Simulation summary

- Cl6 In1 Se1 Tl1 (I-4), -0.8% axial strain in the [001] direction: GW (G0W0 from r²SCAN) calculated lowest direct bandgap 4.133 eV
- Cu2SiSe3 (Imm2): DFT-LDA mean atomic volume 20.4 Å³/atom
- In3AlN3P (P3m1): HSE D(E) averaged from about 0.2 eV below to about 0.2 eV above E_F 0.072 states/eV per atom
- In3 Ni2 (P-3m1), +2% equibiaxial strain in (11-20): BLYP calculated E_gap 0.00 eV
- La2SeSCl2 (Pmn21): r²SCAN average electronic part of the relative permittivity 5.990, long-wavelength refractive index n_∞ averaged over polarisation directions 2.447
- Mg1 Pb1 S4 Sn1 Zn1 (P2/m): SevenNet-l3i5 (machine-learned potential) enthalpy of formation -0.66 eV/atom
- Cu2Co2PtMn (P4/mmm): MACE-MPA-0 (machine-learned potential) highest zone-center phonon frequency of the computed cell 230.4 cm-1
- Au1 B4 (R-3m): r²SCAN ρ_0λ along c 11.60 10⁻¹⁶ Ω m²
- Br4 I2 In1 Mg1 Tl1 (C2): TM mean atomic volume 35.0 Å³/atom
- Bi1 Mg1 Rb1 (P4/nmm): GGA-PBEsol calculated E_gap 0.37 eV
- Al1 Ga1 In2 P2 Sb2 (Cm): mTASK calculated E_gap 1.28 eV
- CdAsBr (P21/m): rVV10 calculated E_gap 0.00 eV
- Ca1 Cl6 Rb1 Sb1 (P312): r²SCAN lowest zone-center optical phonon frequency (negative if imaginary) 29.75 cm-1
- SnSi3 (P3m1), at 4 GPa: SCAN (remark: doubtful: the gap is so narrow that the bands may be crossed or inverted) calculated E_gap 0.07 eV
- InAlN2 (Pmn21), +1.6% uniaxial strain along [010], other dimensions held: r²SCAN energy relative to the unstrained structure 3.093 meV atom⁻¹, longitudinal stress in uniaxial tension (+) or compression (−) 5.099 GPa
- Ba1 Cd1 Cu1 (P-6m2): DFT-LDA D(E) averaged from about 0.2 eV below to about 0.2 eV above E_F 0.630 states/eV per atom, average Fermi velocity 5.654 10⁵ m/s
- Al2 Cu1 Hf2 Pd1 (C2/m): GGA-PBEsol D(E) averaged from about 0.2 eV below to about 0.2 eV above E_F 1.006 states/eV per atom, VRH shear modulus G 80.34 GPa, Hill Young's modulus E_H 204.0 GPa, Poisson's ratio (Voigt–Reuss–Hill average) 0.270, aggregate compressional wave velocity V_P 5.032 km/s, shear sound speed (polycrystalline) 2.827 km/s
- alpha-cristobalite silicon(IV) oxide, +3% axial strain in the [001] direction: HSE average transverse strain 0.406 %
- C3 Ta1 V2 (P-6m2): HSE (remark: doubtful: it includes the strain energy of another functional's geometry) enthalpy of formation -0.20 eV/atom
- SeTe2 (P1): r²SCAN+D3(BJ) calculated lowest direct bandgap 0.552 eV
- LaPdP (I41md): PET-OMat-S (machine-learned potential) bulk elastic modulus 100 GPa
- In3Ga2P2Sb3 (C2): GW (G0W0 from HSE06) calculated E_gap 0.96 eV
- B1 Ca1 Ir2 P1 (I4mm): HSE (remark: without LO-TO splitting) maximum zone-center phonon frequency (no LO-TO splitting) 467 cm-1
- L10 MnPd (P4/mmm), -1.5% uniaxial strain along [110]: LDA (VWN) total magnetic moment per atom 0.00 μB/atom